gaseous MoF3, name: molybdenum trifluoride | binary-encounter-Bethe (BEB) theory on Hartree-Fock orbitals with an ωB97M-V threshold (remark: not checked against measurements; Hartree-Fock's electronic state may differ from DFT's) | peak total electron-impact ionisation cross-section 6.75 Å² | electron energy at the ionization cross section maximum 113 eV
gaseous GeI4, name: germanium tetraiodide | binary-encounter-Bethe (BEB) theory on Hartree-Fock orbitals with an ωB97M-V threshold (remark: not checked against measurements) | peak total electron-impact ionisation cross-section 23.7 Å² | electron energy at the ionization cross section maximum 54 eV
gaseous CoCl2, name: cobalt dichloride | binary-encounter-Bethe (BEB) theory on Hartree-Fock orbitals with an ωB97M-V threshold (remark: not checked against measurements; Hartree-Fock's electronic state may differ from DFT's) | peak total electron-impact ionisation cross-section 9.03 Å² | electron energy at the ionization cross section maximum 74 eV
gaseous RuO(OH), name: hydroxooxoruthenium | binary-encounter-Bethe (BEB) theory on Hartree-Fock orbitals with an ωB97M-V threshold (remark: not checked against measurements; Hartree-Fock's electronic state may differ from DFT's; a ground state's spin is unsure) | peak total electron-impact ionisation cross-section 8.11 Å² | electron energy at the ionization cross section maximum 92 eV
gaseous Zr(OMe)4, name: tetramethoxozirconium | binary-encounter-Bethe (BEB) theory on Hartree-Fock orbitals with an ωB97M-V threshold (remark: not checked against measurements; Hartree-Fock's electronic state may differ from DFT's) | peak total electron-impact ionisation cross-section 21.6 Å² | electron energy at the ionization cross section maximum 84 eV
gaseous SnMe3(NSi2H6), name: (disilylamido)trimethyltin | binary-encounter-Bethe (BEB) theory on Hartree-Fock orbitals with an ωB97M-V threshold (remark: not checked against measurements) | peak total electron-impact ionisation cross-section 22.4 Å² | electron energy at the ionization cross section maximum 68 eV
gaseous ScCl2(NEtMe), name: dichloro(ethylmethylamido)scandium | binary-encounter-Bethe (BEB) theory on Hartree-Fock orbitals with an ωB97M-V threshold (remark: not checked against measurements; Hartree-Fock's electronic state may differ from DFT's) | peak total electron-impact ionisation cross-section 19.4 Å² | electron energy at the ionization cross section maximum 74 eV
gaseous IrCp(CO)(OH2), name: aqua(carbonyl)(cyclopentadienyl)iridium | binary-encounter-Bethe (BEB) theory on Hartree-Fock orbitals with an ωB97M-V threshold (remark: not checked against measurements; Hartree-Fock's electronic state may differ from DFT's) | peak total electron-impact ionisation cross-section 22.5 Å² | electron energy at the ionization cross section maximum 77 eV